Calculated properties

A (001) thin film of CaNiIn₂ (approximately 8 Å thick, with Al on the outermost In sites) was studied in DFT-PBEsol, where its work function equals 4.0 eV.

Within DFT-HSE06, Mg₂PtPd₃(010) surface (space group Cmmm) (t_film = 12.1 Å) is found to have a calculated band gap of 0.0 eV.